Calculated properties

BaCo$_2$Si in P6$_3$/mmc was studied in r2SCAN meta-GGA, where its net spin moment equals 0.80 μB per atom.